DFT-PBEsol run on (111)-oriented SrZrO₃/BaZrO₃ perovskite superlattice, 3 and 1 cation planes in turn, stress-free, space group P21, pseudocubic axes a ≤ b ≤ c (remark: the same calculation in r2SCAN+rVV10 missed its lab check; the cell is polar, so this may be a frozen ferroelectric's response) finished: soft-mode frequency along the a axis = 113 cm⁻¹, frequency of the soft mode polarized along b = 127 cm⁻¹, soft-mode frequency along the c axis = 127 cm⁻¹, relative weight of the soft mode in the phonon part of the permittivity (E ∥ a) = 0.22, soft-mode share of the b-axis lattice permittivity = 0.19, soft-mode fraction of the ionic dielectric tensor component ε_ion,cc = 0.19
r²SCAN+rVV10 run on (Gd, Ta) co-doped rutile TiO₂ with 1 Gd and 1 Ta on Ti sites in 16 formula units, lowest arrangement found, stress-free, space group Cm, the ideal rutile cell's axes a ≤ b (remark: this method missed its lab check; the rutile cell can't hold a distortion that may lower it; functionals disagree on how polar it is; the cell is polar, so this may be a frozen ferroelectric's response; undoped rutile TiO2 comes out much too soft) finished: soft-mode frequency along the a axis = 35 cm⁻¹, frequency of the soft mode polarized along b = 35 cm⁻¹, soft-mode frequency along the c axis = 62 cm⁻¹, relative weight of the soft mode in the phonon part of the permittivity (E ∥ a) = 0.24, soft-mode share of the b-axis lattice permittivity = 0.24, soft-mode fraction of the ionic dielectric tensor component ε_ion,cc = 0.19
DFT-PBEsol run on (001)-oriented SrTiO₃/SrZrO₃ perovskite superlattice, 2 and 2 cation planes in turn, stress-free, space group Pmc21, pseudocubic axes a ≤ b (remark: the same calculation in r2SCAN+rVV10 missed its lab check; the cell is polar, so this may be a frozen ferroelectric's response; omits the quantum motion that keeps real SrTiO3 non-polar) finished: soft-mode frequency along the a axis = 146 cm⁻¹, frequency of the soft mode polarized along b = 146 cm⁻¹, soft-mode frequency along the c axis = 104 cm⁻¹, relative weight of the soft mode in the phonon part of the permittivity (E ∥ a) = 0.12, soft-mode share of the b-axis lattice permittivity = 0.12, soft-mode fraction of the ionic dielectric tensor component ε_ion,cc = 0.32
DFT-PBEsol run on (In, W) co-doped rutile TiO₂ with 2 In and 1 W on Ti sites in 16 formula units, lowest arrangement found, stress-free, space group P1, the ideal rutile cell's axes a ≤ b (remark: the same calculation in r2SCAN+rVV10 missed its lab check; the rutile cell can't hold a distortion that may lower it; the cell is polar, so this may be a frozen ferroelectric's response; undoped rutile TiO2 comes out much too soft) finished: soft-mode frequency along the a axis = 76 cm⁻¹, frequency of the soft mode polarized along b = 76 cm⁻¹, soft-mode frequency along the c axis = 61 cm⁻¹, relative weight of the soft mode in the phonon part of the permittivity (E ∥ a) = 0.18, soft-mode share of the b-axis lattice permittivity = 0.15, soft-mode fraction of the ionic dielectric tensor component ε_ion,cc = 0.18
DFT (LDA) run on Cd-alloyed CaTiO₃ perovskite with 1 Cd on the Ca sublattice per 8 formula units, stress-free, space group Pm, pseudocubic axes a ≤ b ≤ c (remark: the same calculation in r2SCAN+rVV10 missed its lab check; the perovskite cell's tilts and polarity may come from its cation order; the cell is polar, so this may be a frozen ferroelectric's response) finished: soft-mode frequency along the a axis = 99 cm⁻¹, frequency of the soft mode polarized along b = 106 cm⁻¹, soft-mode frequency along the c axis = 112 cm⁻¹, relative weight of the soft mode in the phonon part of the permittivity (E ∥ a) = 0.12, soft-mode share of the b-axis lattice permittivity = 0.34, soft-mode fraction of the ionic dielectric tensor component ε_ion,cc = 0.23
DFT (LDA) run on Dy-doped rutile TiO₂ with 2 Dy replacing Ti and 1 O vacancy per 12 formula units, lowest arrangement found, stress-free, space group P1, the ideal rutile cell's axes a ≤ b (remark: the same calculation in r2SCAN+rVV10 missed its lab check; the rutile cell is partly reconstructed; the rutile cell can't hold a distortion that may lower it; the cell is polar, so this may be a frozen ferroelectric's response; undoped rutile TiO2 comes out much too soft) finished: soft-mode frequency along the a axis = 266 cm⁻¹, relative weight of the soft mode in the phonon part of the permittivity (E ∥ a) = 0.11, soft-mode share of the b-axis lattice permittivity = 0.10
r²SCAN+rVV10 run on perovskite SrTiO3 with 1 Na for Sr and 1 Nb for Ti in 8 formula units, one quasi-random cell, stress-free, space group Cm, pseudocubic axes a ≤ b ≤ c (remark: this method missed its lab check; the cell is polar, so this may be a frozen ferroelectric's response; its force constants are noisier than usual; omits the quantum motion that keeps real SrTiO3 non-polar) finished: soft-mode frequency along the a axis = 132 cm⁻¹, frequency of the soft mode polarized along b = 109 cm⁻¹, soft-mode frequency along the c axis = 109 cm⁻¹, relative weight of the soft mode in the phonon part of the permittivity (E ∥ a) = 0.13, soft-mode share of the b-axis lattice permittivity = 0.17, soft-mode fraction of the ionic dielectric tensor component ε_ion,cc = 0.17
r²SCAN+rVV10 run on rutile TiO₂/ZrO₂ (101) superlattice, 2 and 2 cation planes in turn, stress-free, space group P21/c, the ideal rutile cell's axes (remark: this method missed its lab check; undoped rutile TiO2 comes out much too soft) finished: soft-mode frequency along the a axis = 200 cm⁻¹, frequency of the soft mode polarized along b = 83 cm⁻¹, soft-mode frequency along the c axis = 97 cm⁻¹, relative weight of the soft mode in the phonon part of the permittivity (E ∥ a) = 0.72, soft-mode share of the b-axis lattice permittivity = 0.36, soft-mode fraction of the ionic dielectric tensor component ε_ion,cc = 0.10
DFT (LDA) run on perovskite cell of 8 SrTiO₃ units with co-substitution of 4 Sr by Ca and 4 Ti by Zr, one quasi-random cell, stress-free, space group P1, pseudocubic axes a ≤ b ≤ c (remark: the same calculation in r2SCAN+rVV10 missed its lab check; the perovskite cell's tilts and polarity may come from its cation order; the cell is polar, so this may be a frozen ferroelectric's response; omits the quantum motion that keeps real SrTiO3 non-polar) finished: soft-mode frequency along the a axis = 76 cm⁻¹, frequency of the soft mode polarized along b = 109 cm⁻¹, soft-mode frequency along the c axis = 109 cm⁻¹, relative weight of the soft mode in the phonon part of the permittivity (E ∥ a) = 0.27, soft-mode share of the b-axis lattice permittivity = 0.10, soft-mode fraction of the ionic dielectric tensor component ε_ion,cc = 0.13
DFT (LDA) run on rutile TiO2 with 1 Pb for Ti and 2 interstitial H in 16 formula units, lowest arrangement found, stress-free, space group P1, the ideal rutile cell's axes a ≤ b (remark: the same calculation in r2SCAN+rVV10 missed its lab check; the rutile cell can't hold a distortion that may lower it; undoped rutile TiO2 comes out much too soft) finished: soft-mode frequency along the a axis = 68 cm⁻¹, frequency of the soft mode polarized along b = 189 cm⁻¹, soft-mode frequency along the c axis = 84 cm⁻¹
DFT (LDA) run on Sr₅Ti₄O₁₃:Zr (Ruddlesden-Popper structure, 2 Zr in place of Ti per 2 f.u.), lowest arrangement found, stress-free, space group Cc, the ideal Ruddlesden-Popper cell's axes a ≤ b (remark: the same calculation in r2SCAN+rVV10 missed its lab check; the cell is polar, so this may be a frozen ferroelectric's response) finished: soft-mode frequency along the a axis = 89 cm⁻¹, frequency of the soft mode polarized along b = 89 cm⁻¹, soft-mode frequency along the c axis = 232 cm⁻¹, relative weight of the soft mode in the phonon part of the permittivity (E ∥ a) = 0.15, soft-mode share of the b-axis lattice permittivity = 0.15, soft-mode fraction of the ionic dielectric tensor component ε_ion,cc = 0.29
DFT-PBEsol run on perovskite BaZrO₃ with 1 Bi_Ba and 1 Li_Ba substitutions in 8 formula units, lowest arrangement found, stress-free, space group P4mm, pseudocubic axes a ≤ b ≤ c (remark: the same calculation in r2SCAN+rVV10 missed its lab check; the cell is polar, so this may be a frozen ferroelectric's response) finished: soft-mode frequency along the a axis = 108 cm⁻¹, frequency of the soft mode polarized along b = 108 cm⁻¹, soft-mode frequency along the c axis = 76 cm⁻¹, relative weight of the soft mode in the phonon part of the permittivity (E ∥ a) = 0.11, soft-mode share of the b-axis lattice permittivity = 0.11, soft-mode fraction of the ionic dielectric tensor component ε_ion,cc = 0.13
r²SCAN+rVV10 run on (Pb, F) co-doped rutile TiO₂ with 1 Pb replacing Ti and 2 F replacing O in 16 formula units, lowest arrangement found, stress-free, space group C2, the ideal rutile cell's axes a ≤ b (remark: this method missed its lab check; the rutile cell can't hold a distortion that may lower it; the cell is polar, so this may be a frozen ferroelectric's response; undoped rutile TiO2 comes out much too soft) finished: soft-mode frequency along the a axis = 66 cm⁻¹, frequency of the soft mode polarized along b = 66 cm⁻¹, soft-mode frequency along the c axis = 66 cm⁻¹, relative weight of the soft mode in the phonon part of the permittivity (E ∥ a) = 0.14, soft-mode share of the b-axis lattice permittivity = 0.14, soft-mode fraction of the ionic dielectric tensor component ε_ion,cc = 0.38
r²SCAN+rVV10 run on Cd-alloyed BaTiO₃ perovskite with 1 Cd on the Ba sublattice per 8 formula units, stress-free, space group Cm, pseudocubic axes a ≤ b ≤ c (remark: this method missed its lab check; functionals give different space groups; the cell is polar, so this may be a frozen ferroelectric's response) finished: soft-mode frequency along the a axis = 53 cm⁻¹, frequency of the soft mode polarized along b = 53 cm⁻¹, soft-mode frequency along the c axis = 54 cm⁻¹, relative weight of the soft mode in the phonon part of the permittivity (E ∥ a) = 0.11, soft-mode share of the b-axis lattice permittivity = 0.11, soft-mode fraction of the ionic dielectric tensor component ε_ion,cc = 0.10
DFT (LDA) run on Zn-doped rock-salt MgO (8 Zn replacing Mg in 16 formula units), one quasi-random cell, stress-free, space group P1, pseudocubic axes a ≤ b ≤ c (remark: the same calculation in r2SCAN+rVV10 missed its lab check) finished: soft-mode frequency along the a axis = 372 cm⁻¹, frequency of the soft mode polarized along b = 362 cm⁻¹, soft-mode frequency along the c axis = 357 cm⁻¹, relative weight of the soft mode in the phonon part of the permittivity (E ∥ a) = 0.10, soft-mode share of the b-axis lattice permittivity = 0.15, soft-mode fraction of the ionic dielectric tensor component ε_ion,cc = 0.19
DFT-PBEsol run on Ba-doped rock-salt SrO (1 Ba replacing Sr in 16 formula units), stress-free, space group Im-3m, pseudocubic axes a ≤ b ≤ c (remark: the same calculation in r2SCAN+rVV10 missed its lab check) finished: soft-mode frequency along the a axis = 181 cm⁻¹, frequency of the soft mode polarized along b = 181 cm⁻¹, soft-mode frequency along the c axis = 181 cm⁻¹, relative weight of the soft mode in the phonon part of the permittivity (E ∥ a) = 0.41, soft-mode share of the b-axis lattice permittivity = 0.41, soft-mode fraction of the ionic dielectric tensor component ε_ion,cc = 0.41
DFT (LDA) run on (Sc, Mo) co-doped rutile TiO₂ with 2 Sc and 1 Mo on Ti sites in 16 formula units, lowest arrangement found, stress-free, space group Fmm2, the ideal rutile cell's axes a ≤ b (remark: the same calculation in r2SCAN+rVV10 missed its lab check; the rutile cell can't hold a distortion that may lower it; functionals give different space groups; the cell is polar, so this may be a frozen ferroelectric's response; undoped rutile TiO2 comes out much too soft) finished: soft-mode frequency along the a axis = 41 cm⁻¹, frequency of the soft mode polarized along b = 41 cm⁻¹, soft-mode frequency along the c axis = 55 cm⁻¹, relative weight of the soft mode in the phonon part of the permittivity (E ∥ a) = 0.25, soft-mode share of the b-axis lattice permittivity = 0.25, soft-mode fraction of the ionic dielectric tensor component ε_ion,cc = 0.67
DFT (LDA) run on Zn-doped rock-salt CaO (1 Zn replacing Ca in 16 formula units), stress-free, space group Im-3m, pseudocubic axes a ≤ b ≤ c (remark: the same calculation in r2SCAN+rVV10 missed its lab check; functionals give different space groups) finished: soft-mode frequency along the a axis = 46 cm⁻¹, frequency of the soft mode polarized along b = 46 cm⁻¹, soft-mode frequency along the c axis = 46 cm⁻¹, relative weight of the soft mode in the phonon part of the permittivity (E ∥ a) = 0.68, soft-mode share of the b-axis lattice permittivity = 0.68, soft-mode fraction of the ionic dielectric tensor component ε_ion,cc = 0.68
DFT-PBEsol run on Zr-alloyed PbTiO₃ perovskite with 1 Zr on the Ti sublattice per 8 formula units, stress-free, space group P4mm, pseudocubic axes a ≤ b ≤ c (remark: the same calculation in r2SCAN+rVV10 missed its lab check; functionals give different forms of the perovskite cell; the cell is polar, so this may be a frozen ferroelectric's response) finished: soft-mode frequency along the a axis = 82 cm⁻¹, frequency of the soft mode polarized along b = 82 cm⁻¹, soft-mode frequency along the c axis = 149 cm⁻¹, relative weight of the soft mode in the phonon part of the permittivity (E ∥ a) = 0.60, soft-mode share of the b-axis lattice permittivity = 0.60, soft-mode fraction of the ionic dielectric tensor component ε_ion,cc = 0.42
DFT-PBEsol run on a (101) superlattice of rutile TiO2 and HfO2, 3 and 1 cation planes in turn, stress-free, space group Pc, the ideal rutile cell's axes (remark: the same calculation in r2SCAN+rVV10 missed its lab check; the rutile cell can't hold a distortion that may lower it; functionals disagree on whether it's polar; the cell is polar, so this may be a frozen ferroelectric's response; undoped rutile TiO2 comes out much too soft) finished: soft-mode frequency along the a axis = 58 cm⁻¹, frequency of the soft mode polarized along b = 86 cm⁻¹, soft-mode frequency along the c axis = 58 cm⁻¹, relative weight of the soft mode in the phonon part of the permittivity (E ∥ a) = 0.16, soft-mode share of the b-axis lattice permittivity = 0.33, soft-mode fraction of the ionic dielectric tensor component ε_ion,cc = 0.33
DFT (LDA) run on Zn-doped rock-salt MgO (2 Zn replacing Mg in 16 formula units), one quasi-random cell, stress-free, space group Fmmm, pseudocubic axes a ≤ b ≤ c (remark: the same calculation in r2SCAN+rVV10 missed its lab check) finished: soft-mode frequency along the a axis = 389 cm⁻¹, frequency of the soft mode polarized along b = 401 cm⁻¹, soft-mode frequency along the c axis = 401 cm⁻¹, relative weight of the soft mode in the phonon part of the permittivity (E ∥ a) = 0.14, soft-mode share of the b-axis lattice permittivity = 0.39, soft-mode fraction of the ionic dielectric tensor component ε_ion,cc = 0.39